Calculations on CuSc3SiS7 (P63) with r2SCANh yield a ΔEf of -1.55 eV atom⁻¹.
Calculations on FeCr(BO3)2 (R-3) with r2SCAN+rVV10 yield a largest local moment of 3.96 μB, a volume magnetization μ0M of 0.27 T and a FM stabilisation energy against the most favourable competing order of -96 meV per magnetic atom.